First-principles data

Within PBEsol, hcp Ni (P63/mmc) (-1.6% biaxial strain in the (11-20) plane) is found to have a minimum optical phonon frequency ω_min at the Γ point (imaginary modes negative) of 146.6 1/cm.
Within PBE, BaCaCu₂Se₄ (P4/mmm) is found to have a minimum optical phonon frequency ω_min at the Γ point (imaginary modes negative) of 30.40 1/cm.